Calculated properties

[PET-OMat-S (machine-learned potential)] W2Co3PtNi2 (space group Pmm2), -1.5% uniaxial strain along [001]: atomic volume = 12.4 Å³/atom
[PET-OMat-S (machine-learned potential)] Gd2PdAl4Si2 (space group I4/mmm): softest optical mode frequency at q = 0 (negative if unstable) = 75.89 cm^-1
[HSE06+D3] C10H6Se2 (space group P-1): calculated bandgap = 3.10 eV
[TASK] Ga4SiC4 (space group P63mc), on the lattice of Al4SiC4: calculated minimum vertical band gap = 2.727 eV
[SevenNet-l3i5 (machine-learned potential)] FePtNi2Si5 (space group Imm2): softest optical mode frequency at q = 0 (negative if unstable) = 20.90 cm^-1
[DFT-LDA] ordered Nb3Al0.5Ga0.5 (space group Pm-3): DOS near EF (about ±0.2 eV) = 1.480 states/eV per atom
[SevenNet-l3i5 (machine-learned potential)] SnNi3 (space group I4/mmm): formation energy = -0.20 eV per atom; vs expt.: SnNi3 (MgCd3 type, P63/mmc): formation enthalpy = -24.6 kcal/mol (298 K)
[HSE] ordered Bi2Se0.5S0.5 (space group P-3m1): DOS near EF (about ±0.4 eV) = 0.390 states/eV per atom
[r2SCAN+SOC] MnCo2Pb (space group Fm-3m): DOS near EF (about ±0.2 eV) = 0.661 states/eV per atom, largest atomic spin magnetic moment = 3.598 μB, magnitude of the largest atomic orbital magnetic moment = 0.041 μB
[rSCAN] VAu3 (space group P63/mmc): net magnetization = 0.00 Bohr magnetons per atom
[MACE-MPA-0 (machine-learned potential)] Cu2CdHfSe4 (space group I-42m), -1% uniaxial strain along [001]: strain energy = 0.239 meV/atom, uniaxial stress (+ tensile, − compressive) = -0.299 GPa
[rev-vdW-DF2] S (space group P3221), +0.5% uniaxial strain along [0001] (remark: doubtful: it relaxed to a cell whose proportions differ from the given one's by over 8%): strain energy = 0.226 meV/atom, uniaxial stress (+ tensile, − compressive) = 0.612 GPa